According to PBEsol, FeZn6 (Fm-3m) (no spin) has a density of states within about 0.4 eV of the Fermi level of 0.449 states/eV per atom and an energy relative to the ferromagnetic start of 65.60 meV per Fe atom. According to TASK, calcium cobalt nickel silicide (CaCoNiSi$_2$) (P4$_2$/mmc, no. 131) has a density of states within about 0.4 eV of the Fermi level of 0.590 states/eV per atom. According to r2SCAN, Sc5HfN6 (C2/m) (-1% uniaxial strain along [100]) has a density of states within about 0.4 eV of the Fermi level of 0.121 states/eV per atom, an energy relative to the unstrained cell of 1.614 meV/atom and a uniaxial stress, positive in tension of -4.273 GPa. At the r2SCAN level, magnesium iron oxide (MgFe$_2$O$_3$) (C2/m, no. 12) shows a density of states within about 0.4 eV of the Fermi level of 0.282 states/eV per atom, a spin polarisation near the Fermi level of -100 % and a largest spin moment on one atom of 3.661 μB. According to r2SCAN, ordered CoAl$_{0.5}$In$_{0.5}$O$_4$ (P$\bar{1}$, no. 2) (ferromagnetic (010) planes stacked antiferromagnetically) has a density of states within about 0.4 eV of the Fermi level of 0.383 states/eV per atom, a largest spin moment on one atom of 1.169 μB and an energy relative to the ferromagnetic start of 131.4 meV per Co atom. According to r2SCAN+SOC, Pd$_5$Bi intermetallic (Cmme, no. 67) (+0.75% [100] uniaxial strain) has a density of states within about 0.4 eV of the Fermi level of 0.704 states/eV per atom. According to LDA, Ta$_2$MoCo$_9$ intermetallic (R3m, no. 160) has a density of states within about 0.4 eV of the Fermi level of 0.978 states/eV per atom. At the LDA level, Co$_5$Ni$_2$Si$_2$Ge$_2$ (P3m1, no. 156) shows a density of states within about 0.4 eV of the Fermi level of 0.916 states/eV per atom, a spin polarisation near the Fermi level of -8.10 % and a largest spin moment on one atom of 0.257 μB.